orthorhombic magnesium zinc vanadium oxide MgZnVO4 [Imma] was studied in r2SCAN, where its average volume per atom equals 10.4 Å³ per atom.

Within r2SCAN, interstitial H in Mg2WMoN4 [P-6m2] (remark: may include the filling of a band) is found to have a H binding energy (one added atom) of -2.88 eV.

tetragonal ruthenium zinc silicide Ru3Zn2Si2 [I4/mmm] was studied in r2SCAN, where its heat of formation equals -0.44 eV atom⁻¹.

Within r2SCAN+rVV10, trigonal nickel niobium fluoride NiNb3F18 (10-10) [P321] is found to have a CBM depth below vacuum (semi-local functional) of 8.84 eV and an ionization potential (semilocal DFT) of 9.93 eV.

The (110) surface of ZnBeSi2N4 [Pc] was studied in r2SCAN (remark: may be polar), where its surface energy equals 2.18 J/m2.

Within r2SCAN, MnFeNiSi [F-43m] is found to have a heat of formation of -0.36 eV atom⁻¹.

Within r2SCAN, RuPSe [P21/c] is found to have a bulk modulus of 158 GPa.

LiHoTe2 [R-3m] was studied in r2SCAN (remark: 4f levels left out), where its computed Eg equals 1.35 eV.